First-principles data

## (100) GaPt₂CaSi surface (P4/nmm), 6.2 Å film
r2SCAN results
vacuum work function: 3.97 eV

## ZnCdBeTe₃ (P3m1), neutral tellurium antisite on the zinc site (TeZn), 24-atom cell
LDA results
theoretical largest E_g near the Fermi energy: 0.610 eV
theoretical HOMO-LUMO gap: 0.610 eV

## ordered Sn₀.₅Ge₀.₅Pb₃ (P-42m)
WC results
DOS within ~0.4 eV of E_F: 0.293 states/eV per atom

## PtAs (P-3m1), neutral arsenic vacancy (VAs), 36-atom cell, As-rich
r2SCAN+SOC results
remark: doubtful: it includes the strain energy of another functional's geometry
formation energy E_f: 3.08 eV

## V4Cr3 (Cm), (010) surface, 4.3 Å film
SevenNet-l3i5 (machine-learned potential) results
surface energy σ: 2.96 J m⁻²

## ZnZr₃N (Cmcm), neutral zirconium vacancy (VZr) (15-fold site), 30-atom cell
PBEsol results
DOS within ~0.4 eV of E_F: 0.675 states/eV per atom

## PtTi₇C₅ (Cm), far pair
HSE06 results
DOS within ~0.4 eV of E_F: 0.357 states/eV per atom

## Ir5Cu2 (Immm)
HSE12 results
DOS within ~0.4 eV of E_F: 0.617 states/eV per atom

## GaPt₃Sc₄ (R-3m)
PET-OMat-S (machine-learned potential) results
shear modulus (VRH average): 29.98 GPa
VRH-averaged elastic modulus E: 83.02 GPa
elastic stiffness constant C11: 175.8 GPa
elastic stiffness constant C12: 99.25 GPa
elastic stiffness constant C13: 85.56 GPa
elastic stiffness constant C33: 185.3 GPa

## LaSrAs₂O₈ (I-4)
PBEsol results
DOS within ~0.4 eV of E_F: 0.763 states/eV per atom

## Ga₂AuPdSr (Cmme), neutral palladium antisite on the gallium site (PdGa) (4-fold site), 30-atom cell
r2SCAN results
mean outward displacement of first-shell atoms from the defect site: 0.124 Å
displacement d_max of the most displaced host atom: 0.203 Å

## W₃NbSe₅Te₃ (P3m1), neutral selenium vacancy (VSe) (site 1 of 5), 36-atom cell
vdW-DF results
DOS within ~0.4 eV of E_F: 0.289 states/eV per atom

## (010) FeNbGe surface (Pnma), 3.8 Å film
HSE12s results
theoretical band gap: 0.00 eV

## AlBiO₃, (001)-oriented film, about 10 Å thick (on the ordered crystal's own axes), with Ga for the outermost Bi
PBEsol results
average nearest-neighbour interatomic distance: 1.869 Å
thickness between the outermost atoms: 6.959 Å
nearest-neighbour separation between a substitutional atom and the host film: 1.887 Å

## Ba₂KO₆I (R-3), neutral oxygen vacancy (VO), 30-atom cell
HSE06 results
theoretical largest E_g near the Fermi energy: 3.524 eV
theoretical HOMO-LUMO gap: 3.524 eV

## HgCd₂BeTe₄ (I-42m)
PBEsol+D3(BJ) results
m_h* (harmonic average over directions): 0.150 m_e

## GaTlO₂ (C2/m)
PBEsol results
theoretical largest E_g near the Fermi energy: 1.497 eV
theoretical HOMO-LUMO gap: 1.497 eV

## GaRu₄Y₅ (P4/mmm), neutral yttrium vacancy (VY) (13-fold site), 40-atom cell, from the pure elements
HSE06 results
remark: doubtful: it includes the strain energy of another functional's geometry
formation energy E_f: 3.65 eV

## SnCa₂O₄ (Pbam), zirconium dopant on a calcium site (ZrCa), 1 in 8
r2SCAN results
lattice constant a: 5.745 Å
b lattice parameter: 9.738 Å
unit-cell parameter c: 3.306 Å
average of the 7 shortest interatomic distances from the doping site: 2.245 Å
lattice volume change on a per-atom basis: 1.482 %

## LiBa5Nb4O15 (R-3m), neutral Ba vacancy (site 1 of 3), 25-atom cell, from the pure elements
PBEsol results
formation energy E_f: 6.57 eV

## (111) In₂Pd surface (Fm-3m), 11.0 Å film
HISS results
theoretical band gap: 0.00 eV

## Mg2HgZnSe2S2 (C2)
SCAN+rVV10 results
m_h* (harmonic average over directions): 0.417 m_e
energy relative to the composition-weighted average of Mg₂HgZnSe₄ and Mg₂HgZnS₄ in their I-42m forms: 3.485 meV atom⁻¹

## MgN₆ (Fddd)
PET-OMAD-S (machine-learned potential) results
remark: doubtful: it relaxed to a cell whose proportions differ from the given one's by over 8%
incompressibility: 9 GPa

## pyrite-type SnO₂, yttrium dopant on a tin site (YSn), 1 in 8
r2SCAN results
theoretical largest E_g near the Fermi energy: 1.994 eV
theoretical HOMO-LUMO gap: 0.000 eV
experimental value: undoped SnO2 (tetragonal, P42/mnm): band gap = 3.6 eV

## Co₂Y₅Si (Fmmm), hafnium dopant on an yttrium site (HfY) (5-fold site), 1 in 20
r2SCAN-L results
remark: doubtful: it includes the strain energy of another functional's geometry
ΔE_sub: 0.30 eV

## AlZnV₃TiC₂ (Cm)
r2SCAN results
ρ: 5.378 g/cm³
average nearest-neighbour interatomic distance: 2.190 Å
lattice constant a: 26.93 Å
b lattice parameter: 2.925 Å
unit-cell parameter c: 5.059 Å
β (conventional cell): 100.7 °

## (110) WNbTa₂C₄ surface (P4mm), 4.4 Å film
r2SCAN+SOC results
DOS within ~0.2 eV of E_F: 0.396 states/eV per atom

## BiSnSe₃ (R-3)
rev-vdW-DF2 results
ΔE_f: -0.31 eV/atom

## Mo₅VTi₂ (I4/mmm), niobium dopant on a vanadium site (Nb(V)), 1 in 4
PBEsol results
ΔE_sub: -0.08 eV

## Ta₂ScLuO₈ (P2)
r2SCAN results
V/N: 12.1 A^3/atom

## BiNiLa (P6₃/mmc), phosphorus dopant on a bismuth site (PBi), 1 in 12
r2SCAN+rVV10 results
ΔE_sub: -1.53 eV

## Y3AlO (R-3m)
r2SCAN results
V/N: 21.0 A^3/atom